Calculated properties

r2SCAN meta-GGA gives cubic MgPt<sub>7</sub> (space group No. 225) a volume of 15.2 Å³/atom. r2SCAN meta-GGA gives cubic RhSiV<sub>6</sub> (space group No. 200) a volume of 13.1 Å³/atom. r2SCAN+rVV10 gives RbAs4O6Br (space group R3m) a volume of 19.5 Å³/atom. r2SCAN+rVV10 gives tetragonal I<sub>5</sub>Sn<sub>2</sub>Tl (space group No. 140) a volume of 36.9 Å³/atom.